Simulation summary

formula & system & method & remark & result \\
\hline
rhombohedral InGaZnO4 (R3m) with Tl substituting for 11.1% of the Ga (1.4×10²¹ dopants per cm³) & crystal with Ga and Zn in separate layers, periodic array of neutral dopants, at the undoped r2SCAN lattice, site symmetry m & r²SCAN & not checked against measurements; the cell's shape limits the site symmetry & mean nearest-neighbor distance of Tl 2.142 Å; shortest nearest-neighbor distance of Tl 2.125 Å; longest nearest-neighbor distance of Tl 2.155 Å; displacement of Tl from the lattice site 0.04 Å; mean nearest-neighbor distance of the replaced atom in the undoped host 1.932 Å \\
Tl-doped InAs (F-43m, 6.25% of In sites substituted, 1.1×10²¹ cm⁻³) & periodic array of neutral dopants, at the undoped r2SCAN+rVV10 lattice, site symmetry -43m & r²SCAN & not checked against measurements & mean nearest-neighbor distance of Tl 2.681 Å; displacement of Tl from the lattice site 0.00 Å; mean nearest-neighbor distance of the replaced atom in the undoped host 2.634 Å \\